Within PBEsol, iron disilicide [#225] (under biaxial strain of +3.6% in the (001) plane) is found to have an electronic DOS in a window of about ±0.2 eV centered on the Fermi energy of 0.842 states/eV per atom, an average Fermi velocity of 4.121 10⁵ m/s, an elastic strain energy of 15.27 meV atom⁻¹ and an average in-plane stress (σxx + σyy)/2 (tensile > 0) of 6.410 GPa. Within PBEsol, Na7TaO6 [R3] is found to have a lowest zone-centre optic mode frequency (negative when imaginary) of 71.14 1/cm, a relative permittivity εr (electronic contribution, averaged over directions) of 3.333, a directionally averaged long-wavelength refractive index of 1.826 and a linear birefringence (e-ray index minus o-ray index) of -0.023.